Simulation summary

H-terminated Si(001)-(2×1), reaction GeH3SiH3(g) + H* → SiH3* + GeH4(g) (exchange with a surface group; the molecule's Si atom gives one of its own H atoms to the leaving group, and takes the surface's) at a surface Si atom, 2.36 nm² cell | r2SCAN+rVV10 (remark: not checked against measurements; a lower path may exist) | intrinsic activation energy (adsorbed state to transition state): 2.05 eV | relative energy of the TS (separated reactants = 0): 1.69 eV | backward activation energy from the adsorbed product complex: 1.99 eV | overall barrier height including desorption, max(Ej − Ei) over all states i and later states j: 2.05 eV
2×1-reconstructed Ge(100) with each dimer atom terminated by one H, reaction Ge-H* + Si2Cl6 → Ge-Si(SiCl3)Cl2* + HCl (ligand exchange on a hydrogen-ended surface; SiCl3 = trichlorosilyl), 1.28 nm² cell | rev-vdW-DF2//r2SCAN+rVV10 (remark: not checked against measurements) | ΔE‡ (from the adsorbed state): 1.50 eV | saddle-point energy relative to the separated reactants: 1.07 eV | backward barrier from the adsorbed products: 0.98 eV | energetic span δE, max(Ej − Ei) with state j after state i, desorption included: 1.50 eV
(0001) surface of InN, hydrogen-terminated away from the reaction site, reaction H2(g) + C2H5* → H* + C2H6(g) (exchange with a surface group; the molecule's H atom bonds to the surface group's C atom, and the rest of the molecule stays on the surface) at a surface In atom, H on three top atoms in four, a neighbouring In bears H, 1.30 nm² cell | RPBE//r2SCAN+rVV10 (remark: not checked against measurements) | ΔE‡ (from the adsorbed state): 0.98 eV | saddle-point energy relative to the separated reactants: 1.01 eV | backward barrier from the adsorbed products: 1.51 eV
amorphous SiO2 with 1.4 free OH per nm², etch step (*O)3Si(OH) + H2O(g) → (*O)2Si(OH)2 + *OH (H2O breaking the Si-O back bond), at the Si that starts bonded to O at 1.62, O at 1.63, O at 1.65 and O at 1.66 Å, whose 1.66 Å bond breaks, 1.45 nm² cell | HSE06-D3(BJ)//r2SCAN+rVV10 with a ωB97M-V cluster correction (remark: r2SCAN+rVV10 missed its lab check on barriers; one patch of a glass that a learned potential made; one site of one small amorphous model; the surface is metastable, as it has a lower form) | barrier height ΔE‡ above the adsorbed pre-reaction complex: 0.60 eV | relative TS energy (separated reactants = 0): -0.10 eV | Ea (reverse): 1.60 eV
Nb2O5 glass, reaction Nb-O + NH3 → Nb-NH2 + H-O of one molecule with one Nb-O bond, at one 2 Å bond picked as typical, with the attacked Nb bonded to 6 O, and the leaving O to 2 Nb at an angle of 148° to the bond | r2SCAN on r2SCAN+rVV10 geometries (remark: barely checked against measurements; a learned potential made the glass; other bonds change too; probably about 0.2 eV too low, to judge by coupled cluster on molecules; the search is unsure in glasses with a metal; includes the molecule's move from another atom, where it may react more easily; the attacked bond doesn't fully break) | transition-state energy above the molecule's lowest state beside the bond: 2.39 eV
β-PbF2(111) surface, ligand transfer F* + HCl → Cl* + HF, which hands Cl to a top Pb atom (originally bonded to 7 F), 1.35 nm² cell | r2SCAN+rVV10 (remark: this method missed its lab check on barriers; a higher saddle may lie on the way; may include a rearrangement of the surface; no saddle was found; other bonds change too) | ΔE‡ relative to the initial state: 0.72 eV
bare Co(0001), reaction MoF6 → MoF5* + F* (dissociative adsorption), 0.84 nm² cell | rev-vdW-DF2//r2SCAN+rVV10 (remark: r2SCAN+rVV10 missed its lab check on barriers; a higher saddle may lie on the way; the saddle covers only a later part of the step) | ΔE‡ (largest minimum-to-saddle-point energy rise): 0.21 eV
Si0.5Ge0.5(100)-(2×1), with one Cl on each dimer atom, etch step (*Si)GeCl3 → *SiCl + GeCl2(g) (GeCl2 leaving; once the site has reacted with 2 HCl), at the Ge that starts bonded to Cl at 2.15, Cl at 2.15, Cl at 2.15 and Si at 2.43 Å, whose 2.15 Å bond breaks, whose 2.43 Å bond breaks, 1.22 nm² cell | HSE06-D3(BJ)//r2SCAN+rVV10 with a ωB97M-V cluster correction (remark: r2SCAN+rVV10 missed its lab check on barriers; includes the strain of a crowded layer; one random arrangement of the alloy) | kinetic barrier: 1.00 eV
bare β-Si3N4(0001), etch step CF4(g) → CF2 (on 1 N) + 2 F (each on 1 Si), with the surface's Si-N formed (CF4 breaking its C-F bond), 1.50 nm² cell | HSE06-D3(BJ)//r2SCAN+rVV10 (remark: not checked against measurements; the surface is metastable, as it has a lower form) | barrier height measured from the adsorbed state: 0.95 eV | transition-state energy vs. reactants at infinite separation: 0.68 eV | Eb,rev: 5.35 eV | effective activation energy Ea,eff (largest uphill climb from any state to a later one): 0.95 eV
m-ZrO2(-111), clean surface, ligand transfer O* + COCl2 → O-COCl* + Cl*, which hands Cl to a top Zr atom (originally bonded to 6 O), 1.33 nm² cell | ωB97M-V//r2SCAN+rVV10 (remark: not checked against measurements; a lower path may exist) | barrier height measured from the adsorbed state: 0.20 eV | transition-state energy vs. reactants at infinite separation: -0.71 eV | Eb,rev: 2.36 eV | effective activation energy Ea,eff (largest uphill climb from any state to a later one): 0.20 eV
α-Al2O3(0001), chlorinated, 5.1 terminal Cl plus 5.1 bridging OH per nm², reaction O-H* + Zr(NMe2)4 → O-Zr(NMe2)3* + HNMe2 (first ligand exchange), 1.37 nm² cell | rev-vdW-DF2//r2SCAN+rVV10 (remark: r2SCAN+rVV10 missed its lab check on barriers; a higher saddle may lie on the way; a lower path may exist) | energy barrier measured from an intermediate: 3.48 eV | saddle-point energy relative to the separated reactants: 1.05 eV | reverse activation energy from an intermediate: 2.74 eV
(100) facet of HfF4, ligand transfer F* + WCl6 → Cl* + WFCl5, which hands Cl to a top Hf atom (originally bonded to 6 F), 1.52 nm² cell | HSE06-D3(BJ)//r2SCAN+rVV10 (remark: r2SCAN+rVV10 missed its lab check on barriers) | barrier height measured from the adsorbed state: 0.83 eV | transition-state energy vs. reactants at infinite separation: -0.10 eV | backward barrier from the adsorbed product state: 0.76 eV
amorphous HfO2 (6.7 F nm⁻²), etch step *HfF4 + HF(g) → *HfF4-F + H (on 1 O), where F is shared with Hf (HF splitting its H-F bond), at a site where one Hf atom starts bonded to O at 1.96, O at 2.03, O at 2.03, F at 2.16, F at 2.18, F at 2.25, F at 2.43 Å, 1.19 nm² cell | RPBE//r2SCAN+rVV10 (remark: not checked against measurements; a barrierless path may exist; a higher saddle may lie on the way; one patch of a glass that a learned potential made; one site of one small amorphous model; the saddle covers only a later part of the step; the surface is metastable, as it has a lower form) | barrier height measured from the adsorbed state: 0.48 eV | transition-state energy vs. reactants at infinite separation: -0.16 eV
bare InP(110), etch step *InCl + Cl2(g) → *InCl-Cl + Cl (on 1 P), where Cl is shared with In (Cl2 splitting its Cl-Cl bond; once the site has reacted with 1 Cl2), 1.47 nm² cell | ωB97M-V//r2SCAN+rVV10 (remark: not checked against measurements; a barrierless path may exist; a higher saddle may lie on the way; a lower path may exist; the saddle covers only a later part of the step) | ΔE‡ relative to the initial state: 0.57 eV | transition-state energy vs. reactants at infinite separation: -2.33 eV
hydroxyl-terminated hexagonal La2O3(0001) with a surface OH density of 10.0 nm⁻², reaction O-H* + Ta(NMe2)5 → O-Ta(NMe2)4* + HNMe2 (first ligand exchange), 1.20 nm² cell | ωB97M-V//r2SCAN+rVV10 (remark: r2SCAN+rVV10 missed its lab check on barriers) | ΔE‡ (from the adsorbed state): 0.35 eV | saddle-point energy relative to the separated reactants: -1.02 eV | backward barrier from the adsorbed products: 1.09 eV | energetic span δE, max(Ej − Ei) with state j after state i, desorption included: 0.37 eV
TiN(111), with a full layer of NH in the places of the next N, reaction N-H* + BCl3 → N-BCl2* + HCl (first ligand exchange), 0.93 nm² cell | rev-vdW-DF2//r2SCAN+rVV10 (remark: r2SCAN+rVV10 missed its lab check on barriers) | ΔE‡ (from the adsorbed state): 0.78 eV | saddle-point energy relative to the separated reactants: -0.05 eV | backward barrier from the adsorbed products: 1.03 eV | energetic span δE, max(Ej − Ei) with state j after state i, desorption included: 0.78 eV